Au2InGaO4 in C2/m, -3% uniaxial strain along [001], other dimensions held
functional: r2SCAN
strain energy: 8.817 meV atom⁻¹
axial stress under uniaxial loading (tensile positive): -7.248 GPa

CsAu3Se2 in P-3m1, -1.5% biaxial strain in the (10-10) plane
functional: MACE-MPA-0+D3(BJ) (machine-learned potential)
strain energy: 1.024 meV atom⁻¹
mean in-plane stress (negative in compression): -0.374 GPa

perovskite GdScO3, -1% biaxial strain in the (001) plane
functional: SevenNet-0 (machine-learned potential)
strain energy: 2.164 meV atom⁻¹
mean in-plane stress (negative in compression): -2.730 GPa

YAl3O6 in R3, -3.6% uniaxial strain along [0001]
functional: MACE-MPA-0 (machine-learned potential)
strain energy: 10.82 meV atom⁻¹
axial stress under uniaxial loading (tensile positive): -9.753 GPa

Sr2CuO4 in I4/mmm, -1.5% uniaxial strain along [001]
functional: vdW-DF
strain energy: 1.547 meV atom⁻¹
axial stress under uniaxial loading (tensile positive): -2.411 GPa

R8 Ge, -2.25% biaxial strain in the (11-20) plane
functional: Tersoff (force field)
remark: doubtful: the reference from which the result counts may be unsound
strain energy: 58.30 meV atom⁻¹

cubic KTaO3, +3% uniaxial strain along [110]
functional: MACE-MPA-0+D3(BJ) (machine-learned potential)
strain energy: 9.211 meV atom⁻¹
axial stress under uniaxial loading (tensile positive): 7.676 GPa

HfSnS4 in P-3m1, +1% uniaxial strain along [11-20]
functional: PET-OMat-S+D3(BJ) (machine-learned potential)
strain energy: 0.912 meV atom⁻¹
axial stress under uniaxial loading (tensile positive): 1.288 GPa

KY2CuS4 in Cmcm, +1% biaxial strain in the (001) plane, other dimensions held
functional: PET-OMAD-S+D3(BJ) (machine-learned potential)
strain energy: 1.947 meV atom⁻¹
mean in-plane stress (negative in compression): 1.422 GPa

ordered In0.5Al0.5N in P3m1, -0.75% biaxial strain in the (0001) plane
functional: LDA
strain energy: 1.551 meV atom⁻¹
mean in-plane stress (negative in compression): -2.522 GPa

ordered CdSe0.5Te0.5 in R3m, -1.5% biaxial strain in the (0001) plane
functional: bond-order (force field)
strain energy: 2.559 meV atom⁻¹
mean in-plane stress (negative in compression): -1.028 GPa

TaVN2 in Pmm2, -1% uniaxial strain along [100]
functional: revPBE
strain energy: 2.509 meV atom⁻¹
axial stress under uniaxial loading (tensile positive): -7.886 GPa

MgZn3O4 in Pmm2, +1.6% uniaxial strain along [100], other dimensions held
functional: PBE
strain energy: 1.832 meV atom⁻¹
axial stress under uniaxial loading (tensile positive): 3.177 GPa

R8 Si, -0.5% uniaxial strain along [0001]
functional: PBE
strain energy: 0.181 meV atom⁻¹
axial stress under uniaxial loading (tensile positive): -0.618 GPa

Ag2S in Cmcm, -2.4% biaxial strain in the (001) plane, other dimensions held
functional: PW91
remark: doubtful: it relaxed to a cell whose proportions differ from the given one's by over 8%
strain energy: 9.819 meV atom⁻¹
mean in-plane stress (negative in compression): -3.066 GPa

NbP in I41md, +1.5% biaxial strain in the (100) plane, other dimensions held
functional: PBEsol
strain energy: 9.068 meV atom⁻¹
mean in-plane stress (negative in compression): 6.322 GPa